First-principles data

At the AM05 level, Pt2Si (I4/mmm) (+2.4% biaxial strain in the (100) plane) (remark: without LO-TO splitting) shows a highest Γ-point phonon frequency of 338 cm^-1.
According to PET-MAD-S 1.6 (machine-learned potential), Sc2S (P63/mmc) has a cell volume per atom of 20.7 Å^3/atom.
According to DFT-PBEsol, orthorhombic MoSi2Ti3 (Fmm2, no. 42) has an electronic density of states near the Fermi level (within about 0.4 eV) of 0.736 states/eV per atom, a G_H of 115.7 GPa, a Young's modulus E in the Hill approximation of 284.4 GPa, a maximum phonon frequency at Γ (simulation cell) of 465.5 cm^-1, a mixing enthalpy with respect to I4/mcm Ti2Si and I4/mcm Mo2Si of -50.38 meV/atom and an isotropic Poisson ratio (VRH) of 0.229.
At the DFT-r2SCAN level, cubic ordered Zr0.75Ti0.25O2 (P-43m, no. 215) ((001) biaxial strain, ε = +1.6%) shows a static ε_r of 30.6.